DFT results

formula & case & theory & remark & highest filled level relative to the polar Pca21 phase's (aligned at the anions) [eV] & lowest empty level relative to the polar Pca21 phase's (aligned at the anions) [eV] \\
\hline
HfO2 in the orthorhombic Pbcn structure with 6.25% Gd and 6.25% Ta substitution on the cation sublattice & stress-free, one quasi-random Hf28Gd2Ta2O64 cell & HSE06 on r²SCAN+rVV10 geometries & not checked against measurements; 4f levels left out & -0.35 & 0.16 \\